DFT-PBE predicts that the lutetium iridium germanide LuIr₂Ge₂ (No. 129) has a volume of 17.8 Å³ per atom.
DFT-r2SCAN predicts that Mn₃GeH (No. 221) (element: H) has an energy above hull (E_hull) of the H-free host framework of 16 meV atom⁻¹.
an optimally tuned hybrid with spin-orbit coupling gives SrSO₄·2H₂O (No. 15) a calculated band gap of 10.17 eV.
PBEsol+DMFT at 600 K predicts that BaFe(SO₄)₂ (No. 2) (double counting: following, kelvin: 600) has a magnetic-ion character at the poorer band edge in DMFT, set to 0 if gapless or if a wide band determines the gap of 90 %.
DFT-r2SCAN predicts that the vanadium cobalt germanide V₅Co₄Ge₄ (No. 215) has a formation enthalpy of -0.27 eV atom⁻¹.
r2SCAN+U predicts that FeV2SbO8 (Cmmm) has a formation enthalpy of -2.08 eV atom⁻¹.
DFT-r2SCAN gives KTcO(PO₄) (No. 91) a largest site-resolved magnetic moment of 1.42 μB, a net magnetization of 0.00 T and a lowest energy among non-FM spin configurations, referenced to FM of -173 meV per magnetic atom.
DFT-r2SCAN gives CaB₂O₄ (No. 40) a ρ_calc of 3.32 g/cm3, an energy above the convex hull of competing phases of 44 meV atom⁻¹ and a cohesive energy of 6.58 eV atom⁻¹. In experiments on CaB2O4 (calciborite, Pccn), the density is 2.878 g/cm³.
DFT-HSE06 predicts that the lutetium copper telluride LuCuTe₂ (No. 186) has a calculated smallest direct band-gap energy E_g,dir of 2.03 eV.
DFT-HSE06 gives TbMoO₄Cl (No. 12) (remark: 4f levels left out) a calculated smallest direct band-gap energy E_g,dir of 4.24 eV.
r2SCAN+U predicts that the sodium iron fluoride NaFe₂F₆ (No. 163) (remark: the magnetic order is undecided) has a largest site-resolved magnetic moment of 4.08 μB, a net magnetization of 0.00 T and a lowest energy among non-FM spin configurations, referenced to FM of 0.0 meV per magnetic atom.
a learned potential, which relaxed it where DFT didn't predicts that Ta₃CAs (No. 62) has a MLFF-relaxed volume of 14.55 Å³ per atom, a ΔE_f (MLIP-only relaxation) of -0.619 eV atom⁻¹ and an energy above hull after MLIP-only relaxation of 86 meV atom⁻¹.
r2SCANh gives Lu₃CuBS₆Cl (No. 186) a calculated band gap of 2.55 eV.
DFT-HSE06 gives BeCN2 (P42/mmc) a formation enthalpy of -0.38 eV atom⁻¹.
DFT-r2SCAN gives the silver molybdenum oxide Ag₄MoO₅ (No. 82) a ρ_calc of 6.05 g/cm3, an energy above the convex hull of competing phases of 33 meV atom⁻¹ and a cohesive energy of 4.06 eV atom⁻¹.
r2SCAN+rVV10 gives Th₂MgC₂Cl₂ (No. 166) a compression modulus of 47 GPa.